First-principles data

crystal; symmetry; case; theory; remark; γ_surf [J/m^2]
SrAuSi3; #107; (100) face, 6.6 Å film; DFT (PBEsol); -; 0.89
SiCO4; #20; (110) face, 4.5 Å film; SevenNet-0+D3(BJ) (machine-learned potential); -; 0.62
NbTa2O6; P-3m1; (10-10) surface, 9.4 Å film; DFT (r2SCAN); -; 0.69
Mg2SSe; R3m; (11-20) surface, 8.3 Å film; DFT (r2SCAN); doubtful: it includes the strain energy of another functional's geometry; 0.57
t-tellurium; -; (10-11) face, 17.9 Å film; revTPSS; doubtful: it includes the strain energy of another functional's geometry; 0.47
fluorite-type lanthanum dihydride; #225; (110) face, 9.9 Å film; MACE-MPA-0 (machine-learned potential); -; 0.85
Ta2W2Mo; #42; (010) face, 4.6 Å film; DFT (PBEsol); -; 3.07
rock-salt PbTe; Fm-3m; (001) surface, 12.9 Å film; DFT (PBEsol); -; 0.23
PtNiSi2; #31; (100) face, 7.0 Å film; SevenNet-l3i5 (machine-learned potential); -; 1.49
Ga2Al2PAs3; R3m; (11-20) surface, 9.8 Å film; DFT (PBEsol); doubtful: it includes the strain energy of another functional's geometry; 0.77
rock-salt barium sulfide; #225; (110) face, 13.7 Å film; PBEsol+D3(BJ); -; 0.96
AuCu3Sn4; #164; (10-10) face, 7.2 Å film; DFT (PBEsol); -; 0.91